Simulation summary

RbK2LaBr6 (R3) was studied in r²SCAN, where its density equals 3.109 g/cm³, its mean distance to the nearest neighbour equals 3.062 Å, its lattice constant a equals 8.217 Å, its lattice constant c equals 21.43 Å and its mean distance from the Br site to its 4 nearest neighbours equals 3.259 Å.

Within WC, the scandium indium aluminum nitride Sc2InAl3N6 (#164) (+1.6% biaxial strain parallel to (0001)) is found to have a computed band gap of 1.14 eV.